Calculations on the isolated neutral Xe–Au diatomic system (lowest-energy state found, with respect to the isolated atoms) with scalar-relativistic MP2 (remark: not checked against measurements) yield an interaction potential at an internuclear distance of 1.2 Å of 148.0 eV, an interaction potential at an internuclear distance of 1.3 Å of 95.94 eV, an interaction potential at an internuclear distance of 1.4 Å of 62.67 eV, an interaction potential at an internuclear distance of 1.5 Å of 41.09 eV, an interaction potential at an internuclear distance of 1.6 Å of 26.93 eV and an interaction potential at an internuclear distance of 1.8 Å of 11.35 eV. With scalar-relativistic r2SCAN, we obtain for the isolated neutral Fe–Au diatomic system (lowest-energy state found, with respect to the isolated atoms) (remark: not checked against measurements) an interaction potential at an internuclear distance of 0.35 Å of 7388.3 eV, an interaction potential at an internuclear distance of 0.4 Å of 5008.4 eV, an interaction potential at an internuclear distance of 0.45 Å of 3516.7 eV, an interaction potential at an internuclear distance of 0.5 Å of 2537.1 eV, an interaction potential at an internuclear distance of 0.6 Å of 1367.2 eV and an interaction potential at an internuclear distance of 0.7 Å of 749.8 eV. Calculations on the isolated neutral Kr–Sr diatomic system (lowest-energy state found, with respect to the isolated atoms) with scalar-relativistic LDA (remark: not checked against measurements) yield an interaction potential at an internuclear distance of 0.3 Å of 8678.3 eV, an interaction potential at an internuclear distance of 0.35 Å of 5847.9 eV, an interaction potential at an internuclear distance of 0.4 Å of 4051.0 eV, an interaction potential at an internuclear distance of 0.45 Å of 2927.9 eV, an interaction potential at an internuclear distance of 0.5 Å of 2180.6 eV and an interaction potential at an internuclear distance of 0.6 Å of 1171.2 eV. With scalar-relativistic ωB97M-V, we obtain for the isolated neutral Ca–Fe diatomic system (lowest-energy state found, with respect to the isolated atoms) (remark: not checked against measurements) an interaction potential at an internuclear distance of 1.8 Å of 2.326 eV, an interaction potential at an internuclear distance of 2 Å of 1.555 eV and an interaction potential at an internuclear distance of 2.2 Å of 0.692 eV. Calculations on the isolated neutral P–W diatomic system (lowest-energy state found, with respect to the isolated atoms) with scalar-relativistic ωB97M-V (remark: not checked against measurements; lacks spin-orbit coupling, which matters here) yield an interaction potential at an internuclear distance of 1.5 Å of 9.674 eV, an interaction potential at an internuclear distance of 1.6 Å of 4.002 eV, an interaction potential at an internuclear distance of 1.8 Å of -1.803 eV and an interaction potential at an internuclear distance of 2 Å of -3.640 eV. Calculations on the isolated neutral Ga–Tc diatomic system (lowest-energy state found, with respect to the isolated atoms) with scalar-relativistic MP2 (remark: not checked against measurements) yield an interaction potential at an internuclear distance of 1.3 Å of 36.83 eV, an interaction potential at an internuclear distance of 1.4 Å of 23.25 eV, an interaction potential at an internuclear distance of 1.5 Å of 14.37 eV, an interaction potential at an internuclear distance of 1.6 Å of 8.246 eV, an interaction potential at an internuclear distance of 1.8 Å of 2.203 eV and an interaction potential at an internuclear distance of 2 Å of -0.084 eV. With scalar-relativistic r2SCAN, we obtain for the isolated neutral Tc–I diatomic system (lowest-energy state found, with respect to the isolated atoms) (remark: not checked against measurements) an interaction potential at an internuclear distance of 0.35 Å of 8708.5 eV, an interaction potential at an internuclear distance of 0.4 Å of 5998.8 eV, an interaction potential at an internuclear distance of 0.45 Å of 4326.4 eV, an interaction potential at an internuclear distance of 0.5 Å of 3220.2 eV, an interaction potential at an internuclear distance of 0.6 Å of 1845.4 eV and an interaction potential at an internuclear distance of 0.7 Å of 1066.3 eV. With scalar-relativistic ωB97M-V, we obtain for the isolated neutral Rb–Nb diatomic system (lowest-energy state found, with respect to the isolated atoms) (remark: not checked against measurements) an interaction potential at an internuclear distance of 0.3 Å of 9465.6 eV, an interaction potential at an internuclear distance of 0.35 Å of 6314.3 eV, an interaction potential at an internuclear distance of 0.4 Å of 4431.7 eV, an interaction potential at an internuclear distance of 0.45 Å of 3231.7 eV, an interaction potential at an internuclear distance of 0.5 Å of 2312.0 eV and an interaction potential at an internuclear distance of 0.6 Å of 1256.0 eV.